Computed values

B2 RuAl (space group No. 221), Al antisite on the Ru site (Al_Ru) by PBEsol (remark: not checked against measurements) → relaxation volume ΔV_rel 3.2 Å³, slope of the defect formation energy versus biaxial strain in the (001) plane (tensile positive) -46 meV/%, strain derivative of the defect formation energy under uniaxial tension along [100] -16 meV/%
wurtzite GaN (space group No. 186), Pt at the Ga position (Pt_Ga), in its lowest form at each charge by HSE06 (remark: not checked against measurements) → Ω_rel for q = -1 with EF at the valence-band maximum 6.4 Å³, defect relaxation volume in charge state -1 at EF = E_CBM 0.3 Å³, gradient of formation energy against tensile biaxial strain, (001) plane, charge -1, p-type limit (EF at VBM) -19 meV/%, strain derivative of the defect formation energy under uniaxial tension along [100], charge state -1, Fermi level at the VBM -7 meV/%
Ti2N (space group P42/mnm), F migration by the interstitial mechanism, at the highest saddle for diffusion in three dimensions, F next to 4 Ti and 3 N by r2SCAN (remark: rough, from a coarse k-mesh) → relaxation volume ΔV_rel 10.1 Å³
m-HfO2, Nb at the Hf position neighboring a missing Hf atom (Nb_Hf–V_Hf), in the lowest form on its migration path by HSE06 (remark: a rival form or path lies close; not checked against measurements) → Ω_rel for q = -3 with EF at the valence-band maximum 4.1 Å³, defect relaxation volume in charge state -3 at EF = E_CBM 3.9 Å³
diamond (C), N on a lattice site neighboring Si on a lattice site (N_C–Si_C), in its lowest form at each charge by r2SCAN → Ω_rel for q = -1 with EF at the valence-band maximum 10.7 Å³, defect relaxation volume in charge state -1 at EF = E_CBM 9.9 Å³, lowest (most negative or least positive) strain derivative of the formation energy among defect orientations, (001) biaxial tension, charge state -1, Fermi level at the valence band maximum -657 meV/%, max. slope of formation energy vs. (001) biaxial tensile strain across orientational variants of the defect, q = -1, EF = VBM -301 meV/%, strain derivative of the defect formation energy for uniaxial stress along [110] (tensile strain positive), charge state -1, EF at the VBM, minimum over defect orientations -453 meV/%, max ∂E_form/∂ε for [110] uniaxial stress, tension positive, maximum taken over orientations, charge state q = -1, εF = VBM -106 meV/%
alpha-quartz SiO2 (space group P3221), Mg on Si's site next to a vacancy of O, in its lowest form at each charge by HSE06 (remark: not checked against measurements) → Ω_rel for q = -2 with EF at the valence-band maximum 12.9 Å³, defect relaxation volume in charge state -2 at EF = E_CBM -20.8 Å³, gradient of formation energy against tensile biaxial strain, (001) plane, charge -2, p-type limit (EF at VBM) -55 meV/%, strain derivative of the defect formation energy for uniaxial stress along [100] (tensile strain positive), charge state -2, EF at the VBM, minimum over defect orientations -46 meV/%, max ∂E_form/∂ε for [100] uniaxial stress, tension positive, maximum taken over orientations, charge state q = -2, εF = VBM -8 meV/%
wurtzite ZnO (space group No. 186), Cu at the Zn position neighboring Li at the Zn position (Cu_Zn–Li_Zn), in its lowest form at each charge by DD-r2SCAN (remark: not checked against measurements) → Ω_rel for q = -1 with EF at the valence-band maximum -3.5 Å³, defect relaxation volume in charge state -1 at EF = E_CBM -6.0 Å³, gradient of formation energy against tensile biaxial strain, (001) plane, charge -1, p-type limit (EF at VBM) 25 meV/%, strain derivative of the defect formation energy for uniaxial stress along [100] (tensile strain positive), charge state -1, EF at the VBM, minimum over defect orientations 6 meV/%, max ∂E_form/∂ε for [100] uniaxial stress, tension positive, maximum taken over orientations, charge state q = -1, εF = VBM 7 meV/%
Ag (space group No. 225), interstitial Cl atom (Cl_i) by r2SCAN → relaxation volume V_rel calculated with a supercell of 216 lattice sites 38.9 Å³, minimum interatomic distance between the defect atom and Ag 2.50 Å, Bader net charge of the chlorine atom forming the defect -0.58 e